According to DFT-LDA, cubic VFeCoGa [F-43m] has a D(E) averaged from about 0.2 eV below to about 0.2 eV above E_F of 1.016 states/eV per atom, a mean magnitude of the group velocity on the Fermi surface of 1.397 10⁵ m/s, a DOS spin polarization near E_F of 56.76 % and a largest local magnetic moment (spin contribution) of 0.475 μ_B.